Formula	Symmetry	Method	Result
Au6GeSn2	C2/m, no. 12	DFT (r2SCAN)	Sn-site Vzz -13.9 ×10²¹ V/m²; EFG asymmetry parameter η at the Sn site 0.32; Ge-site Vzz -12.6 ×10²¹ V/m²; EFG asymmetry parameter η at the Ge site 0.36; Ge NQCC (absolute value) 59.6 MHz; highest Ge NQR frequency 9.83 MHz
Au2CuZn4	R-3m, no. 166	DFT (r2SCAN)	number of electrons in occupied 3d states per Cu atom 9.8; occupied Cu 3d band center relative to the Fermi level -3.20 eV; number of electrons in occupied 5d states per Au atom 9.8; occupied Au 5d band center relative to the Fermi level -5.43 eV; number of electrons in occupied 3d states per Zn atom 10; occupied Zn 3d band center relative to the Fermi level -7.65 eV
Ag2Ba4Zn	I4/mmm, no. 139	DFT (r2SCAN)	Zn-site Vzz -0.91 ×10²¹ V/m²; EFG asymmetry parameter η at the Zn site 0.00; Zn NQCC (absolute value) 2.68 MHz; highest Zn NQR frequency 0.805 MHz
La2Ir3CuSb4	P-4m2	DFT (r2SCAN)	La 5d contribution to N(EF) in states per eV per La atom 0.52; La 4f contribution to N(EF) in states per eV per La atom 0.11; Ir 5d contribution to N(EF) in states per eV per Ir atom 0.42; Cu 3d contribution to N(EF) in states per eV per Cu atom 0.095; Sb 5s contribution to N(EF) in states per eV per Sb atom 0.044; Sb 5p contribution to N(EF) in states per eV per Sb atom 0.25
Y2NiZn16	R3m	DFT (r2SCAN)	hyperbolic spectral bandwidth Δ(ħω) 0.00 eV; average interband ε₂ between 800 and 2500 nm 50
Co3CrNi4	I4/mmm, no. 139	DFT (r2SCAN)	Cr-site Vzz 2.49 ×10²¹ V/m²; EFG asymmetry parameter η at the Cr site 0.00; Cr NQCC (absolute value) 9.04 MHz; highest Cr NQR frequency 4.52 MHz; Ni-site Vzz 1.23 ×10²¹ V/m²; EFG asymmetry parameter η at the Ni site 0.63
CoGa5Y3	P-62m, no. 189	DFT (r2SCAN)	reflectivity at 450 nm 50 %; reflectivity at 550 nm 51 %; reflectivity at 633 nm 56 %; reflectivity at 650 nm 55 %
GaSb2Ti5	I4/mcm, no. 140	DFT (r2SCAN)	nearest-neighbour Ga–Ga distance 2.59 Å; nearest-neighbour Ti–Ti distance 2.59 Å; Ti–Ga nearest-neighbor distance 2.72 Å; Ti–Sb nearest-neighbor distance 2.74 Å
Ga2SiSnSr3	Imm2, no. 44	DFT (r2SCAN)	ΔEf -0.64 eV per atom
GaGeSc	Cmmm, no. 65	DFT (r2SCAN)	incompressibility 85 GPa
AlPt12Zr3	P4/mmm, no. 123	DFT (r2SCAN)	Fermi-level density of states 0.27 per eV per atom
B2C2Sr	I4/mcm, no. 140	r2SCAN shifted to the HSE06 gap	theoretical optical absorption onset relative to Eg 0.97 eV; direct absorption onset at α = 10 μm⁻¹ 1.87 eV; absorption coefficient at 589 nm from direct transitions 80 per μm; ideal PCE at 0.5 μm absorber thickness (direct transitions only) 10.5 %